1. α-cristobalite SiO2(101) with 4.9 single silanols per nm², band of the C-H stretch of CH bonded to two C and Ru (5 modes per cell) at the reacting site before the step O-Ru(C5H5)* + H2O → O-Ru(OH)* + CpH (earlier: RuCp2 binds at O-H and loses Cp as CpH), 1.6 nm² cell: rev-vdW-DF2 (remark: not checked against measurements) IR intensity per cell with the field normal to the surface 3.0 km/mol
2. monoclinic HfO2 [P21/c], Zr on Hf's site next to interstitial N, charge +2, spin 1/2, about C1 symmetry, nucleus: N with 2 O at 1.35 to 1.36 Å, 1 Zr at 2.40 Å and 3 Hf at 2.59 to 2.93 Å, part of the defect and with the most spin: HSE06 ¹⁴N A-tensor eigenvalue of smallest magnitude 1.39 MHz, principal component of A(¹⁴N) with the second-largest magnitude 3.18 MHz, principal ¹⁴N hyperfine coupling constant of largest magnitude 131 MHz, core-polarization contribution to the ¹⁴N isotropic hyperfine coupling constant -42.2 MHz